Calculated properties

crystal; system; theory; remark; Ti–Ta NN distance [angstrom]
one Ti_N substitutional defect in the outermost atomic plane of the ε-TaN(10-11) surface with N termination; Ti relaxes off the site; rev-vdW-DF2; magnetic, but relaxed without spin; 2.62